Computed values

1. Sc$_{5}$SiTe$_{5}$ (space group C2/m): r²SCAN+rVV10 rigidity modulus 40 GPa, E 99 GPa
2. Sm2Sn2O7 (space group Fd-3m): DFT-r2SCAN rigidity modulus 99 GPa, E 251 GPa
3. Sc$_{3}$N$_{2}$ (space group R$\bar{3}$m): DFT-r2SCAN rigidity modulus 59 GPa, E 152 GPa
4. Ir7Pt (space group Fm-3m): r²SCAN+rVV10 rigidity modulus 221 GPa, E 555 GPa
5. ordered ZnTe$_{0.5}$Se$_{0.5}$ (space group R3m): r²SCAN+rVV10 rigidity modulus 27 GPa, E 70 GPa
6. Nb$_{3}$Mo$_{3}$Ge$_{2}$ (space group R32): DFT-r2SCAN rigidity modulus 116 GPa, E 297 GPa
7. Cu2ScTe3 (space group C2/m): DFT-r2SCAN rigidity modulus 19 GPa, E 49 GPa
8. TiVN (space group P4/nmm): DFT-r2SCAN rigidity modulus 140 GPa, E 351 GPa